First-principles data

compound & space group & system & theory & result \\
\hline
Ba$_2$PbHgO$_6$ & No. 12 & - & r2SCAN & density 8.29 g/cm³; energy above competing phases 136 meV/atom; cohesive energy 3.98 eV/atom; states at Fermi level 0.20 per eV per atom \\
ReAlSi & No. 107 & temperature: 300 & r2SCAN & lattice thermal conductivity along c at 300 K by the Boltzmann equation in r2SCAN 23.01 W/(m K) \\
Na$_2$SrCoO$_4$ & No. 121 & - & r²SCAN+U & formation energy -1.78 eV/atom \\
AgBiP$_2$Se$_6$ & No. 146 & wavelength: 2090 & crystal optics for second-harmonic generation (r²SCAN's bands, shifted to HSE06's gap) & walk-off of the best phase-matched direction at 2090 nm 11.8 degrees; birefringence at 2090 nm 0.764; shortest phase-matched harmonic 565 nm \\
Ba$_8$Hf$_7$TiO$_{24}$ & No. 221 & - & DD-r²SCANH with spin-orbit coupling & calculated band gap 5.18 eV \\
Pb$_3$As$_4$O$_9$ & No. 160 & - & HSE06 & volume 18.3 Å³/atom \\
CuPdO2 & P42/mmc & - & r²SCAN+U & shear modulus 40 GPa; Young's modulus 112 GPa \\
ScAlO$_3$ (scandium orthoaluminate) & No. 148 & - & G0W0@r²SCAN & complexity factor of the holes by G0W0 5.9; hole mass by G0W0, in the lightest direction 2.33 mₑ; hole mass by G0W0, in the heaviest direction 3.54 mₑ; assured complexity factor of the holes by G0W0 1.2; assured density-of-states mass of the holes by G0W0 3.12 mₑ \\
VRhGe & No. 216 & - & HSE06 with spin-orbit coupling where it matters, at 300 K & density-of-states mass of the electrons in HSE06 1.10 mₑ \\
ScNb$_2$MoC$_3$H & No. 160 & - & PBEsol & volume 10.8 Å³/atom \\
SnGe & F-43m & - & r²SCAN, with independent particles & film's extinction coefficient k at 193 nm 2.26; film's refractive index n at 193 nm 0.71 \\
ZnGaAlO$_4$ & No. 74 & temperature: 300 & Boltzmann equation in r²SCAN & mean lattice thermal conductivity at 300 K by the Boltzmann equation in r2SCAN 24.20 W/(m K); lattice thermal conductivity in r2SCAN at 300 K in the worst direction 23.5 W/(m K); ratio of the best direction's lattice thermal conductivity to the worst's at 300 K by the Boltzmann equation in r2SCAN 1.07; mean width of the phonons, as a share of their frequency, at 300 K by the Boltzmann equation in r2SCAN 1.20 %; share of the lattice thermal conductivity that is tunnelling between modes at 300 K by the Boltzmann equation in r2SCAN 1.81 % \\
Li$_6$TaSe$_4$Br$_3$ & No. 146 & - & HSE06 & calculated least direct gap 3.68 eV \\
Gd2Mn2O7 & Fd-3m & - & r2SCAN & formation energy -2.87 eV/atom \\
Sr$_3$GeN$_2$ & No. 127 & (100)-oriented surface & r2SCAN & surface energy 0.70 J/m2 \\
MgSn(BO3)2 & R-3 & - & HSE06 & formation energy -2.38 eV/atom \\